Computed values

| compound | symmetry | system | method | result |
|---|---|---|---|---|
| AlSb | F-43m | +3% (001) biaxial strain, out-of-plane dimension fixed | r²SCAN | mean nearest-neighbour distance 2.731 Å; shortest center-to-vertex distance in the Sb coordination polyhedron 2.731 Å; maximum first-shell Sb–neighbour separation r_max 2.731 Å |
| Cd2Ge2SSeTe2 | Pm | - | PBEsol | D(EF) 0.154 states/eV per atom |